Computed values

Within transition-state theory on rev-vdW-DF2//r2SCAN+rVV10, the reaction HfCl4 → HfCl4* (between the inhibitors) at a full inhibitor layer of (dimethylamino)trimethylsilane (bound by SiMe3(NMe2) → SiC5H14N* + ½ H2; 2.2 per nm²) on clean (10-10) facet of Ru (10 Pa gas pressure, 0.92 nm² cell) (remark: not checked against measurements; from a constrained structure, not a true saddle; its electronic state is in doubt; r2SCAN+rVV10's magnetism here may be an artefact; the top may be a constrained point on the way into the layer; with estimated vibrations) is found to have an activation energy for reaction out of the adsorbed state from the Arrhenius equation at 250 °C of 0.49 eV, a log10 of the surface reaction rate constant relative to the adsorbed state, k in s⁻¹, T = 250 °C of 8.8, a log10 of the rate constant of the reverse reaction in s⁻¹ at 250 °C of -4.9 and a log10 of the reaction probability at 250 °C of -2.8.
Bis(diethylamino)silane adsorbed on a full inhibitor layer of butanethiol (bound by BuSH → C4H9S* + ½ H2; 6.1 per nm²), less one molecule per cell, on bare W(110) (1.48 nm² cell, gas at 10 Pa) was studied in transition-state theory on rev-vdW-DF2//r2SCAN+rVV10 (remark: not checked against measurements; the reference layer relaxed to a lower form; with estimated vibrations), where its log10 θ_mol,eq (fractional, non-reactive) at 250 °C equals -10.4.